β-gallium(III) oxide (C2/m), gallium-site zinc, gallium site having 4 oxygen neighbours, mean distance 1.84 Å, excess of spin-up over spin-down worth 1 μB at charge 0 and 0 μB at charge -1, charge -1 relaxed to a metastable form / HSE06 (remark: such energies were too low in their lab check) / vertical emission energy if radiative (electron capture at charge 0) 1.91 eV / vertical photoionization energy (electron release from charge -1) 4.08 eV
4H-silicon carbide, silicon vacancy next to silicon-site aluminum, hexagonal and quasi-cubic Si sites, net spin 1 μB at charge 0 and 2 μB at charge -1, metastable configuration at charge 0 / HISS (remark: the same atoms are lower as another defect; may be a broken-symmetry spin state; the spin is unsure; the pair isn't bound at some charges; such values missed their lab check) / vertical emission energy if radiative (electron capture at charge 0) 2.53 eV / vertical photoionization energy (electron release from charge -1) 3.35 eV / vertical emission energy if radiative (hole capture at charge -1) 0.33 eV / vertical photoionization energy (hole release from charge 0) 1.15 eV